Task: estimate the GGA-PBEsol result for a neutral magnesium-site vacancy in chalcopyrite MgSiN2 (32-atom cell).
Answer: average nearest-neighbor outward relaxation at the defect site 0.163 angstrom and maximum host-atom displacement 0.163 angstrom